Computed values

Calculations on a Si2N2O (110)/CaIn2P2 (0001) stack with r2SCAN+rVV10 with HSE06 band edges yield a valence offset (film less substrate) of -2.21 eV and a conduction offset (film less substrate) of 3.30 eV.